compound	space group	system	functional	result
Ti2WAl2	P4/mbm	-	r2SCAN	elastic tensor component C33 176.8 GPa; elastic tensor component C44 118.0 GPa; ν_H 0.289
Lu₄ZrAg₅	No. 123	lattice fixed to that of Sc₄ZrAg₅	r2SCAN	elastic tensor component C33 148.7 GPa; elastic tensor component C44 52.24 GPa; ν_H 0.366; polycrystalline longitudinal sound velocity 3.943 km s⁻¹; speed of sound (shear waves, polycrystal) 1.813 km s⁻¹; Θ_D (elastic) 224.3 K
IrSF	P3m1	-	HSE06+D3	elastic tensor component C33 32.11 GPa; elastic tensor component C44 13.16 GPa; ν_H 0.240
Nb₃AlN₂	No. 194	-	PBEsol	elastic tensor component C33 352.4 GPa; elastic tensor component C44 137.6 GPa; ν_H 0.302; polycrystalline longitudinal sound velocity 7.044 km s⁻¹; speed of sound (shear waves, polycrystal) 3.750 km s⁻¹; Θ_D (elastic) 531.7 K